Computed values

Within GGA-PBEsol, the rock-salt phase of MgO (stress-free, space group Fm-3m, pseudocubic axes a ≤ b ≤ c, single domain at 0 K and fixed strain) (remark: this method missed its lab check; r2SCAN+rVV10 misses the rise in permittivity seen in real (Be,Mg)O films) is found to have a static permittivity along a of 10.1, a static permittivity along b of 10.1 and a static permittivity along c of 10.1.

charge-compensated La/Ce co-doped polar orthorhombic ZrO$_{2}$ (Pca2_1) with La on 6.25% and Ce on 3.12% of cation sites and vacancies on 1.56% of O sites (stress-free, one quasi-random Zr29La2CeO63 cell, single domain, axis 1 the long one and 3 along the polarization as counted from fluorite) was studied in HSE (remark: not checked against measurements), where its elastic constant C44 equals 80 GPa, its elastic constant C55 equals 64 GPa and its elastic constant C66 equals 99 GPa.

Within GGA-PBEsol, As migration by the interstitial mechanism in rutile GeO2 (P42/mnm) (path: the lowest for long-range travel along one line, charge +3) (remark: a rival form or path lies close; not checked against measurements) is found to have a migration volume (positive if pressure raises the barrier) of 1.4 Å³, a slope of the migration barrier with tensile biaxial strain in the (001) plane of -209 meV/%, a slope of the migration barrier with tensile strain under uniaxial stress along [100] (minimum over orientations) of -136 meV/% and a slope of the migration barrier with tensile strain under uniaxial stress along [100] (maximum over orientations) of 33 meV/%.

Within r2SCAN + defect scattering theory, titanium on the aluminum site in tetragonal Ru$_{2}$Al$_{3}$ (#139) (the 2a Al site) (remark: not checked against measurements) is found to have a residual resistivity in the dilute limit (averaged over directions) of 24.8 μΩ cm per at.%, a residual resistivity in the dilute limit (along a) of 17.9 μΩ cm per at.% and a residual resistivity in the dilute limit (along c) of 38.5 μΩ cm per at.%.

Within LC-ωPBE-D3(BJ)/SMD//B3LYP-D4 with no outer waters and a literature proton hydration energy, the aqueous half-reaction [Co(NH3)4(H2O)2]³⁺ + e⁻ ⇌ [Co(NH3)4(H2O)2]²⁺ (remark: the same calculation in ωB97M-V/SMD missed its lab check; the method's mean absolute error on like measurements is 0.44 V) is found to have a standard reduction potential vs SHE of 1.01 V.

the gas-phase dissociation WF6(PMe3) → WF6 + PMe3 was studied in r2SCAN-D4//ωB97X-D3(BJ) (remark: not checked against measurements), where its bond dissociation energy at 0 K equals 0.67 eV.

the gas-phase reaction e + SiF$_{2}$Cl → SiF$_{2}$ + Cl⁺ + 2e was studied in CCSD(T)//ωB97X-D3(BJ) (remark: not checked against measurements), where its thermochemical threshold energy at 0 K equals 15.48 eV.

Within GGA-PBEsol, P occupying W sites at the coincidence-lattice interface of tetragonal WSi$_{2}$(110) against Ti-terminated TiN(111) (one solute atom per 0.71 nm², matched at 4:9 surface cells, rotated by 0.2°, TiN strained by 1.2% and 0.4%) (remark: the same calculation in r2SCAN missed its lab check; an idealized interface, with no sites tried inside the TiN; the conductor would break within itself first) is found to have a Rice-Wang change in the work of separation per solute atom (negative if embrittling) (solute on the WSi2 fracture surface) of -0.87 eV.

The reaction [C2H3O2]* + HfCp(OMe)3 → OMe* + [C2H3O2]Hf(C5H5)(OMe)2 (HfCp(OMe)3 = (cyclopentadienyl)trimethoxohafnium) at a full inhibitor layer of acetic acid (bound by AcOH + NH2* → C2H3O2* + NH3; 4.3 per nm²), less one molecule per cell, on amorphous Si$_{3}$N$_{4}$ with 4.3×10¹⁴ cm⁻² NH$_{2}$ and 4.3×10¹⁴ cm⁻² NH (1.16 nm² cell) was studied in HSE06-D3(BJ)//r2SCAN+rVV10 (remark: not checked against measurements; its edge-sharing tetrahedra may be unusually reactive; one patch of a glass that a learned potential made; the slab has a lower form), where its transition-state energy (relative to the separated reactants) equals 0.81 eV, its activation barrier (from the adsorbed state) equals 1.82 eV, its reaction energy (from the separated reactants to the adsorbed products) equals -1.01 eV and its reaction energy (from the separated reactants to the separated products) equals -0.24 eV.

a short-circuited Pt(111)/wurtzite Al$_{0.67}$Sc$_{0.33}$N(0001)/Pt(111) capacitor (8 cation planes thick, ordered alloy with zigzag chains of the rarer cation, fcc Pt strained to fit the film, abrupt single-domain model, with Si in place of all the outermost cations at its top interface) was studied in r2SCAN+rVV10 (remark: not checked against measurements; an electrode reconstructed; such voltages were far off in lab checks, mostly with the wrong sign), where its built-in voltage (top electron barrier minus bottom, at zero displacement field) equals 0.18 V.

Within r2SCAN + Boltzmann transport with a constant relaxation time, tetragonal BaCu$_{2}$Sb$_{2}$ (#129) (r2SCAN structure) (remark: this method missed its lab check on Hall coefficients for a constant mean free path; so anisotropic that a polycrystal's value can lie far from the mean) is found to have an ordinary weak-field Hall coefficient at 295 K (negative if electron-like) (field along a) of 5.63 ×10⁻¹⁰ m³/C, an ordinary weak-field Hall coefficient at 295 K (negative if electron-like) (field along c) of 1.63 ×10⁻¹⁰ m³/C and an ordinary weak-field Hall coefficient at 295 K (negative if electron-like) (averaged over directions) of 4.29 ×10⁻¹⁰ m³/C.

Interstitial Na in wurtzite GaN (P63mc) was studied in r²SCAN, where its distance from the Na atom to its nearest neighbour, N (charge +1) equals 2.12 Å.

Within ωB97M-V//ωB97X-D3(BJ), the TaI$_{4}$ + CH$_{3}$I abstraction channel of the gas-phase TaI$_{5}$ + CH$_{3}$ reaction is found to have a Eckart tunneling factor at the highest transition state (100 °C) of 1, a Eckart tunneling factor at the highest transition state (200 °C) of 1, a Eckart tunneling factor at the highest transition state (300 °C) of 1 and a Eckart tunneling factor at the highest transition state (400 °C) of 1.

The reaction Hacac → acac* + H* (by O-H scission; Hacac = acetylacetone (enol)) on Cu2O(100) with 5.6 bridging OH per nm² (a model of copper's native oxide) (1.43 nm² cell) was studied in rev-vdW-DF2//r2SCAN+rVV10 (remark: not checked against measurements), where its reaction energy (from the separated reactants to the adsorbed products, with the surface annealed) equals -0.71 eV.

the aqueous InCl$_{2}$(H$_{2}$O)-PH$_{2}$ + H$_{3}$PO$_{4}$ reaction (In–P cleavage, InP cluster model) (3 further explicit waters, etchant at 1 mol/L, a path on which the metal first binds the new group) was studied in ωB97M-V/SMD//B3LYP-D4 (remark: this method missed its lab check; includes the metal's uptake of water; the metal may hold too few waters), where its electronic energy of the product complex relative to the separated reactants equals -71.6 kJ/mol.

hydrogen interstitial defect in a-In-Ga-O, In/Ga = 3/1 (mean over samples) was studied in DD-PBE0 + transition-state theory with r2SCAN prefactors (remark: a learned potential made the glass; the activation energy is too high, to judge by measurements), where its log10 of the defect's diffusivity in cm²/s (charge +1, at 100 °C) equals -18.1, its log10 of the defect's diffusivity in cm²/s (charge +1, at 200 °C) equals -14.6, its log10 of the defect's diffusivity in cm²/s (charge +1, at 300 °C) equals -12.4 and its log10 of the defect's diffusivity in cm²/s (charge +1, at 400 °C) equals -10.8.

Within r2SCAN+rVV10, a pseudomorphic Cu film on the bare Ti-terminated TiN(111) surface (remark: this method missed its lab check on wetting; the slab's magnetism may be an artefact) is found to have an energy per atom to add monolayer 1 from the unstrained bulk metal (negative if it wets) of -0.11 eV, an energy per atom to add monolayer 2 from the unstrained bulk metal of 0.35 eV, an energy per atom to add monolayer 3 from the unstrained bulk metal of 0.41 eV, a change in surface energy from the first monolayer, against the bulk metal of -0.22 J/m² and a binding energy per atom of the first monolayer against free atoms (positive if bound) of 4.24 eV.

Within r²SCAN, a metal with a share of the trapped electrons at interstitial H (charge -1; with two electrons trapped on metals) in non-crystalline In-Ga oxide of metal composition In:Ga = 1:5 (remark: such values missed their lab check, which had only other elements; a learned potential made the glass; some sites include a lasting rearrangement of the glass; most sites are probably less stable than at charge +1) is found to have a size of the quadrupole coupling C_Q of ¹¹⁵In (mean over 8 sites where that is In) of 336 MHz, a size of the quadrupole coupling C_Q of ¹¹⁵In (lowest of 8 sites where that is In) of 224 MHz, a size of the quadrupole coupling C_Q of ¹¹⁵In (highest of 8 sites where that is In) of 399 MHz and a scatter (1σ) of the size of the quadrupole coupling C_Q of ¹¹⁵In (over 8 sites where that is In) of 58 MHz.

Within ωB97M-V//ωB97X-D3(BJ), the reaction of Si(CH$_{3}$)$_{4}$ with SiH$_{4}$ to form CH$_{3}$Si(CH$_{3}$)$_{2}$SiH$_{3}$ and CH$_{4}$ in the gas phase is found to have a Eckart tunneling factor at the highest transition state (100 °C) of 2.3, a Eckart tunneling factor at the highest transition state (200 °C) of 1.6, a Eckart tunneling factor at the highest transition state (300 °C) of 1.4 and a Eckart tunneling factor at the highest transition state (400 °C) of 1.3.

AlN with 8.33% cation-site Gd doping in the layered-hexagonal (h-BN-type) phase, layers held planar (clamped to the wurtzite phase's (0001) plane at -2% biaxial strain, one quasi-random Al44Gd4N48 cell) was studied in LDA (remark: the same calculation in HSE06 missed its lab check; 4f levels left out), where its calculated band gap (counting any defect levels) equals 2.48 eV.

Within HSE06 ΔSCF on r2SCAN+rVV10 geometries, a surface O atom (bonded to Si, and to Si of the adsorbate; level with the adsorbate-free surface's top heavy atom) beside the adsorbed product of the step O-SiMe2(NMe2)* + HCOOH → O-SiMe2(O2CH)* + HNMe2 (earlier: SiMe2(NMe2)2 binds at O-H and loses NMe2 as HNMe2) on hydroxylated α-cristobalite SiO$_{2}$(101) (single silanols, 4.9 OH/nm²) (coverage 0.61 per nm²) (remark: its lab check passed, but had no case like this; the product may have lower forms) is found to have a core-level O 1s binding energy (from the vacuum level of the adsorbate-free surface, calibrated to one measured line) of 537.97 eV and a core-level O 1s binding-energy shift (relative to the substrate's own line) of 0.02 eV.

the bond-breaking step that turns adsorbed AlCl2F into adsorbed AlClF plus chlorine adatom on Al/Ir-terminated IrAl(110) was studied in rev-vdW-DF2 (remark: this method missed its lab check), where its activation barrier from the adsorbed reactant equals 0.35 eV and its energy of the transition state relative to the gas-phase reactant equals -1.86 eV.

free-standing monolayer 1H-MoS$_{2}$ with a 21.8°, Mo-Mo-bonded 5-7 tilt boundary and one adsorbed Hf atom (where it lands, in a periodic sheet of 120 atoms) was studied in HSE06+rVV10 on r2SCAN+rVV10 geometries (remark: the cell has a second, opposite boundary), where its highest filled level relative to the vacuum (on the atom's side) equals -5.60 eV and its lowest empty level relative to the vacuum (on the atom's side) equals -4.85 eV.

the aqueous reaction between the HF$_{2}$⁻ anion and SiCl$_{2}$(OH)-Cl that breaks the Si–Cl bond (3 further explicit waters, etchant at 1 mol/L, associative path) was studied in LC-ωPBE-D3(BJ)/SMD//B3LYP-D4 (remark: this method missed its lab check), where its Gibbs energy of the reactant complex relative to the separated reactants (25 °C) equals 24.8 kJ/mol, its Gibbs energy of the first transition state relative to the separated reactants (Si-F forms and H transfer, 25 °C) equals 40.7 kJ/mol, its Gibbs energy of the intermediate relative to the separated reactants (adduct, 25 °C) equals -12.1 kJ/mol, its Gibbs energy of the second transition state relative to the separated reactants (Si-Cl breaks, 25 °C) equals -3.6 kJ/mol and its Gibbs energy of the product complex relative to the separated reactants (25 °C) equals -60.1 kJ/mol.